DFT-PBEsol predicts that AlPd3 [Pm-3m, cubic] (keeping the Pd3Sn lattice) has an elastic tensor component C44 of 60.68 GPa, a ν_H of 0.336, a polycrystalline longitudinal elastic wave velocity v_l of 4.284 km/s, a v_t (polycrystal) of 2.130 km/s and a Debye temperature from elastic wave velocities of 284.2 K.

PET-OMAD-S (machine-learned potential) predicts that CaCl6GeIn2 [R3, rhombohedral] has an elastic tensor component C44 of 12.82 GPa, a ν_H of 0.340, a polycrystalline longitudinal elastic wave velocity v_l of 3.263 km/s, a v_t (polycrystal) of 1.608 km/s and a Debye temperature from elastic wave velocities of 176.4 K.

PET-OMAD-S (machine-learned potential) gives BaPRu2Si [I4mm, tetragonal] an elastic tensor component C44 of 53.50 GPa, a ν_H of 0.209, a polycrystalline longitudinal elastic wave velocity v_l of 4.769 km/s, a v_t (polycrystal) of 2.893 km/s and a Debye temperature from elastic wave velocities of 353.7 K.

PET-OMat-S (machine-learned potential) gives AlCo4Mn2Sn [R-3m, rhombohedral] an elastic tensor component C44 of 84.11 GPa, a ν_H of 0.274, a polycrystalline longitudinal elastic wave velocity v_l of 6.053 km/s, a v_t (polycrystal) of 3.380 km/s and a Debye temperature from elastic wave velocities of 483.2 K.